Simulation summary

Compound & Space group & Case & Method & Remark & Diffusion barrier in the (001) plane without zero-point correction [eV] & Migration energy E_m within the (001) plane including r2SCAN ZPE [eV] \\
\hline
tantalum diboride & #191 & O_i migration & PBEsol on rescaled r²SCAN geometries & not checked against measurements; the real crystal is probably full of vacancies, unlike this ideal one; a lower path may have been missed & 0.83 & 0.79 \\
Ru2Al3 & I4/mmm & Ar migration by the interstitial mechanism & r²SCAN+rVV10 on rescaled r²SCAN geometries & not checked against measurements; the small cell strains the interstitial, raising its energy; the small cell strains the saddle, raising its energy; a lower path may have been missed & 0.74 & 0.74 \\